AlIn₃SbP₃ [R3m, no. 160] / PBE+D3 / average volume per atom 26.8 Å³/atom
Pt₅PdGe₂Si [Amm2, no. 38], uniaxially strained by +3% along [010] / LAK / electronic DOS in a window of about ±0.2 eV centered on the Fermi energy 0.200 states/eV per atom
LaScNb2O8 [I-4] / PBEsol / hole effective mass m_h* harmonically averaged over directions 1.695 m0
In₂PAs [R3m, no. 160] / PBEsol / average volume per atom 26.8 Å³/atom
MgLiBi [P4/nmm, no. 129] / PBE+D4 / electronic DOS in a window of about ±0.2 eV centered on the Fermi energy 0.236 states/eV per atom
ScBi₂FeO₆ [R3, no. 146] / SevenNet-l3i5 (machine-learned potential) / bulk modulus K 104 GPa
PtNiGe₂ [Pmc2₁, no. 26], uniaxially strained by +1.2% along [010] / PBEsol / electronic DOS in a window of about ±0.2 eV centered on the Fermi energy 0.289 states/eV per atom / strain energy per atom 0.884 meV per atom / uniaxial stress σ (positive in tension) 1.681 GPa
SnSiO₄ [P2, no. 3], [010] axis strained by +1.5%, remaining dimensions unchanged / HSE06@PBE / computed minimum direct band gap 4.566 eV
Rb3As5O9 [P31m], on the lattice of Cs3As5O9 / PBE / effective mass of electrons 0.68 m0
Zn₂VGe₂ [Imm2, no. 44] / PBEsol (remark: doubtful: the run may have ended in a false, metastable or unconverged electronic or spin state) / electronic DOS in a window of about ±0.2 eV centered on the Fermi energy 0.786 states/eV per atom / near-E_F spin polarization 30.10 % / largest on-site spin moment 0.950 μ_B
Ca2InSb [Amm2] / LDA / ΔH_f -0.78 eV/atom
AuCuSn₂ [P3m1, no. 156] / PET-OMat-S (machine-learned potential) (remark: without LO-TO splitting) / highest optical phonon frequency at Γ 219 cm⁻¹
MgZnO₂ [P3m1, no. 156] / PBEsol / lattice parameter a 3.267 angstrom / lattice parameter c 5.129 angstrom / density ρ 4.261 g/cm3 / average distance from each atom to its closest neighbor 1.973 angstrom / shortest O–X distance (X in the first shell) 1.965 angstrom / longest O–neighbour distance in the first coordination sphere 1.989 angstrom
MoN₂ (molybdenum dinitride) [P6₃/mmc, no. 194] / PET-OMat-S (machine-learned potential) / average volume per atom 9.6 Å³/atom
ScGaAl2O6 [R3] / MACE-MPA-0+D3(BJ) (machine-learned potential) / ΔH_f -3.06 eV/atom
La₄Mn₃O₁₂ [R3̄, no. 148] / PBE+U / largest on-site spin moment 3.100 μ_B
Cs4BaBr6 [R-3c] / PBEsol / effective mass of electrons 0.35 m0
RuCoNi₂Al₄ [R3̄m, no. 166] / SevenNet-0 (machine-learned potential) (remark: without LO-TO splitting) / highest optical phonon frequency at Γ 284 cm⁻¹
VW₃MoC₄N [Cm, no. 8], [100] axis strained by +2.25%, remaining dimensions unchanged / PBEsol / computed band gap E_g 0.00 eV
K₂Hg₃Ge₂S₈ [C2, no. 5] / PBE / shortest Ge–X distance (X in the first shell) 2.190 angstrom / longest Ge–neighbour distance in the first coordination sphere 2.283 angstrom
Al₂Ga₂PSb₃ [Amm2, no. 38] / HSE06@PBE / computed band gap E_g 0.79 eV
GaSc₂BN₄ [P3m1, no. 156] / PET-OMat-S (machine-learned potential) / ΔH_f -0.86 eV/atom
VNbC₂ [P6̄m2, no. 187], (0001)-plane biaxial strain: -1% / PBEsol (remark: without LO-TO splitting) / highest optical phonon frequency at Γ 666 cm⁻¹
Mg2Bi [Fm-3m] / PBE (remark: without LO-TO splitting) / highest optical phonon frequency at Γ 148 cm⁻¹